Computed values

r²SCAN with a full core hole gives an O atom (neighbours Zn at 1.84 Å (which has 4 O), Zn at 1.90 Å (4 O), In at 2.09 Å (5 O)) in amorphous In-Zn oxide (In:Zn = 1:1) (defect-free, quenched sample 5, 1 eV broadening, energy scale calibrated to ZnO's measured peak) (remark: not checked against measurements; a learned potential made the glass) an O K-edge absorption intensity at the top of peak 1 of 4 (as a cross section) of 0.80 Mb, an absolute height of the 2nd of 4 peaks in the oxygen K-edge absorption spectrum of 0.85 Mb, an O K-edge XAS peak height (absolute cross section, 3rd of 4 peaks) of 0.56 Mb and an O K-edge XAS intensity at the top of peak 4 of 4 (as a cross section) of 0.33 Mb.